MnAl2Se2S2 (C2, monoclinic), (010) surface plane, half a plane of Al termination above 2 Se, from the bulk band edges by r²SCAN -> electron affinity 4.8 eV
cubic K2Sn2O3, (211) surface plane, O (out of KSnO) termination above Sn, from the bulk band edges by HSE -> ionization potential 3.4 eV
BaAl4S7 (Pmn21, orthorhombic), barium-site potassium (KBa) by r²SCAN with HSE06 band edges -> unpaired electrons (charge +3) 0.00, unpaired electrons (charge 0) 1, unpaired electrons (charge -1) 0.00
In6WO12 (R-3, rhombohedral), hydrogen interstitial (H_i) by r²SCAN with HSE06 band edges (remark: further charges may be stable) -> zero phonon line (hole capture at charge 0) 3.53 eV, relaxation energy (hole capture at charge 0) 0.95 eV, mean phonon energy (hole capture at charge 0) 70 meV, lower bound on the Huang Rhys factor (hole capture at charge 0) 13.6, classical barrier to nonradiative capture (hole capture at charge 0) 1.77 eV, emission peak if radiative (hole capture at charge 0) 2.59 eV
half-Heusler DyNiBi, (100) surface plane, DyBi termination above Ni, from the bulk band edges by HSE (remark: 4f levels left out) -> electron affinity 3.1 eV
BiAsSe3 (R3m, rhombohedral), (0001) surface plane, Se termination above Bi, from the bulk band edges by r²SCAN+rVV10 -> ionization potential 5.6 eV
Li3TlTiS4 (P-43m, cubic), lithium-site magnesium (MgLi) by r²SCAN+rVV10 with HSE06 band edges -> transition level above valence band (+1/0) 2.77 eV, transition level below conduction band (+1/0) 0.83 eV
beta-gallium sesquioxide, iron interstitial (Fe_i) by r²SCAN with HSE06 band edges (remark: further charges may be stable) -> emission width at 300 K (electron capture at charge +3) 0.66 eV
erbium vanadate (I41/amd, tetragonal), (110) surface plane, 2 O termination above ErV by r²SCAN (remark: 4f levels left out) -> filled surface states above valence top 0.35 eV, tensile surface stress averaged over directions 1.8 N/m
Y2Mo3O12 (P-421m), Co on Mo's site, site 4e at 0.21 0.71 0.64 by DD-RSH-CAM -> transition level above valence band (-2/-3) 4.91 eV, transition level below conduction band (-2/-3) 2.14 eV
Sc3InS6 (R3, rhombohedral), indium-site magnesium (MgIn) by r²SCAN with HSE06 band edges -> transition level above valence band (+1/-1) 0.37 eV, transition level below conduction band (+1/-1) 2.03 eV
Rb2ThF6 (P-62m, hexagonal), thorium-site yttrium (YTh) by HSE (remark: further charges may be stable) -> transition level above valence band (0/-1) 1.61 eV, transition level below conduction band (0/-1) 7.11 eV